| crystal | symmetry | case | theory | remark | result |
|---|---|---|---|---|---|
| amorphous SiO2 bearing 4.1 silicon-bound CH3 groups per square nanometer | - | O atom (in a molecule with no bond to the surface; bonded to H and C; donating an H bond to O) of intact adsorbed CF3COOH, areal coverage of 0.69 per square nanometer | HSE06 ΔSCF on r²SCAN+rVV10 geometries | its lab check passed, but had no case like this; one small patch, and a learned potential made the glass | core-level O 1s binding energy (from the vacuum level of the adsorbate-free surface, calibrated to one measured line) 539.24 eV; core-level O 1s binding-energy shift (relative to the substrate's own line) 1.96 eV |
| dissociative electron attachment to gas-phase ReO3(NH2) yielding ReO2(NH2)⁻ + O | - | - | B2GP-PLYP-D3(BJ)//ωB97X-D3(BJ) | not checked against measurements | thermochemical threshold energy at 0 K 4.61 eV |
| CH2C adsorbed on Al-terminated Al3Ta(110) | - | - | rev-vdW-DF2 | - | shortest bond from adsorbate C to surface Al 1.94 Å; shortest bond from adsorbate C to surface Ta 2.41 Å; C-C bond length within the adsorbate 1.40 Å; C-H bond length within the adsorbate 1.10 Å |
| hcp Ru Σ7 (21-30)[0001] symmetrical tilt grain boundary with Ag impurity | - | solute coverage of one atom per 0.61 nm² | RPBE | the same calculation in r2SCAN missed its lab check | segregation energy from a substitutional site in bulk Ru (negative if bound) (most stable site) -1.47 eV |
| amorphous InGaZnO4 with a low mass density of 5.24 g cm⁻³ | - | In atom (with a share of the trapped electrons; neighbours O at 2.27, 2.41 and 2.46 Å; nearest metal Ga at 3.30 Å; 2.51 Å from the defect) at interstitial H (charge -1; as a hydroxyl; nearest metals Zn at 2.5 Å, In at 2.5 Å, In at 2.6 Å, Zn at 2.6 Å and In at 3.6 Å) | LAK on r²SCAN geometries | such values missed their lab check, which had only other elements; a learned potential made the glass; metals trap two of the electrons, and in HSE06 such forms are almost never as stable as charge +1; includes a lasting rearrangement of the glass; the sign means little, as η is near 1 | quadrupole coupling C_Q of ¹¹⁵In 207 MHz; field-gradient asymmetry η 0.93 |
| amorphous Al2O3 with 7.2 OH per 100 Å² of surface | - | tricarbonyl(cycloheptatriene)molybdenum adsorbed on a full inhibitor layer of butylphosphonic acid (bound by BuPO3H2 + OH* → PC4H10O3* + H2O; 5.4 per nm²), less one molecule per cell,, cell footprint 1.11 nm², gas pressure set to 10 Pa | transition-state theory on r²SCAN+rVV10 | not checked against measurements; one patch of a glass that a learned potential made; the reference layer relaxed to a lower form; the slab has a lower form; with estimated vibrations | log10 of the equilibrium fractional coverage by the intact molecule, ignoring reactions (250 °C) -7.6 |
| SiH3OC(CH3)(CHC(CH3)(O))* → acac* + SiH3* on Mo(321) | - | acac: acetylacetonate | optB88-vdW//rev-vdW-DF2 | the same calculation in rev-vdW-DF2 missed its lab check; a lower, chelated state may have been missed; it probably has a faster way to split | activation barrier from the adsorbed reactant 0.19 eV |
| gas-phase dissociative ionization e⁻ + MgCpH → MgCp + H⁺ + 2 e⁻ | - | - | PBE0-D3(BJ)//ωB97X-D3(BJ) | not checked against measurements | thermochemical threshold energy at 0 K 16.48 eV |
| glassy phosphosilicate network of composition Si32P4O74 with 0.125 P atoms per Si | - | reaction P=O + NH3 → P(NH2)-OH of one molecule with one P=O bond, one reacting P=O bond (1.45 Å, chosen for a low TS), attacked P center bonded to 4 O in all, the bond's O to 1 P | transition-state theory on r²SCAN+rVV10 | not checked against measurements; the glass is a bond-switching model; other bonds change too; includes the molecule's move from another atom, where it may react more easily; no tunnelling or back reaction | log10 of the prefactor in s⁻¹ (including the zero-point term, 25 °C) 16.0; log10 of the rate constant in s⁻¹ (once the molecule is beside the bond, 400 °C) 2.6; log10 of the prefactor in s⁻¹ (including the zero-point term, 400 °C) 14.7; log10 of the rate constant in s⁻¹ (once the molecule is beside the bond, 900 °C) 7.4; log10 of the prefactor in s⁻¹ (including the zero-point term, 900 °C) 14.3 |
| NiSi | Pnma | free-standing 1.17 nm thick (010) film, 7 atomic layers, with 3.5 N atoms/nm² adsorbed in an ordered layer on the top face, 300 K, current along [100] | PBEsol on rescaled r²SCAN geometries | not checked against measurements | ballistic conductance per width 6.79 G₀/nm; ballistic conductance per cross-sectional area 0.451 ×10¹⁵ S/m²; ratio to the bulk's ballistic conductance per area 0.690; ratio to the bulk's conductivity (at the same constant relaxation time) 0.440; ratio to the clean film's ballistic conductance (along the same crystal direction) 0.752 |
| AlN(0001) with 75% of the surface Al atoms bearing NH2 and 25% bearing NH3 | - | reaction N-H* + HfI4 → N-HfI3* + HI, cell footprint 1.00 nm², gas pressure set to 10 Pa | transition-state theory on optB88-vdW//r²SCAN+rVV10 | r2SCAN+rVV10 missed its lab check on sticking probabilities; the polar slab has an unscreened field | Arrhenius activation energy of the reaction from the adsorbed state (250 °C) 0.38 eV; log10 of the rate constant of the reaction from the adsorbed state in s⁻¹ (250 °C) 9.1; log10 of the reaction probability per collision (250 °C) 0.0 |
| BaPdAs | P-6m2, No. 187 | crystal structure from r2SCAN | LAK + Boltzmann transport with a constant mean free path | not checked against measurements; without dispersion, so weakly bound layers or chains may lie too far apart | transverse orbital magnetoresistance Δρ/ρ (averaged over three axes, with field times mean free path at 100 T nm) 0.24 %; transverse orbital magnetoresistance Δρ/ρ (averaged over three axes, with field times mean free path at 1000 T nm) 17 %; longitudinal orbital magnetoresistance Δρ/ρ (averaged over three axes, with field times mean free path at 100 T nm) 0.12 %; longitudinal orbital magnetoresistance Δρ/ρ (averaged over three axes, with field times mean free path at 1000 T nm) 4.0 % |
| an isolated pair of neutral Mg and Mn atoms | - | lowest electronic state found, relative to the separate atoms | scalar-relativistic r²SCAN | not checked against measurements | interaction energy (0.45 Å apart) 842.7 eV; interaction energy (0.5 Å apart) 617.1 eV; interaction energy (0.6 Å apart) 358.0 eV; interaction energy (0.7 Å apart) 225.6 eV; interaction energy (0.8 Å apart) 147.4 eV; interaction energy (0.9 Å apart) 95.60 eV |
| Zr2Si | I4/mcm | stoichiometric crystal | RPBE + transition-state theory with r²SCAN vibrations | the same calculation in r2SCAN missed its lab check on diffusion in compounds; a lower path may exist | Arrhenius activation energy at 300 °C of the net-transport (not tracer) diffusivity of Zr (along c) 5.07 eV; log10 of the net-transport (not tracer) diffusivity of Zr in cm²/s at 100 °C (along c) -68.8; log10 of the net-transport (not tracer) diffusivity of Zr in cm²/s at 300 °C (along c) -44.8; log10 of the net-transport (not tracer) diffusivity of Zr in cm²/s at 400 °C (along c) -38.2 |
| cubic boron monoarsenide | - | B-site Zn, charge state -1, free-carrier scattering neglected, defect concentration 1 × 10²⁰ cm⁻³ | r²SCAN + T-matrix and Boltzmann transport | this method missed its lab check on dopants that give free carriers | mean phonon-defect scattering rate (1.5 THz) 0.31 ns⁻¹; mean phonon-defect scattering rate (2 THz) 1.3 ns⁻¹; mean phonon-defect scattering rate (3 THz) 34 ns⁻¹; mean phonon-defect scattering rate (4 THz) 110 ns⁻¹; mean phonon-defect scattering rate (6 THz) 60 ns⁻¹; mean phonon-defect scattering rate (8 THz) 36 ns⁻¹ |
| amorphous HfO2 with 6.7 OH per 100 Å² of surface | - | reaction [C4H7O2]* + HfCp(NMe2)3 → NMe2* + [C4H7O2]Hf(C5H5)(NMe2)2* (HfCp(NMe2)3 = (cyclopentadienyl)tris(dimethylamido)hafnium) at a full inhibitor layer of butanoic acid (bound by nPrCOOH + OH* → C4H7O2* + H2O; 5.0 per nm²), cell footprint 1.19 nm², gas pressure set to 10 Pa | transition-state theory on r²SCAN+rVV10 | not checked against measurements; from a constrained structure, not a true saddle; one patch of a glass that a learned potential made; with estimated vibrations | Arrhenius activation energy of the reaction from the adsorbed state (250 °C) 4.00 eV; log10 of the prefactor of the reaction from the adsorbed state in s⁻¹ (250 °C) 8.1; log10 of the rate constant of the reaction from the adsorbed state in s⁻¹ (250 °C) -30.4; log10 of the reaction probability per collision (250 °C) -43.1 |